First-principles data

formula	system	functional	remark	result
clean Si(111)-2×2 with adatoms	band of the antisymmetric Si-H stretch of SiH2 bonded to C and Si (one mode per cell) at the reacting site after the step SiH3CH3(g) → SiH2CH3* + H* (at an adatom and the nearest rest atom (bare Si and bare Si)), A_cell = 1.5 nm²	r²SCAN+rVV10	the product may have lower forms	harmonic frequency 2179 cm-1; 0→1 transition wavenumber (Morse oscillator estimate) 2100 cm-1; ν̃_harm with H replaced by ²H 1574 cm-1
a-SiO2 surface at a coverage of 4.1 OH/nm²	band of the antisymmetric Si-C stretch of CH3 bonded to Si (mixed with the skeletal bend at Si bonded to two C and two O; rock of CH3 bonded to Si; one mode per cell) at the reacting site after the step O-H* + O-SiMe2(NMe2)* → (O)2SiMe2* + HNMe2 (earlier: SiMe2(NMe2)2 binds at O-H and loses NMe2 as HNMe2), A_cell = 1.5 nm²	rev-vdW-DF2	such values missed their lab check in r2SCAN+rVV10; one small patch, and a learned potential made the glass; the product may have lower forms	harmonic frequency 806 cm-1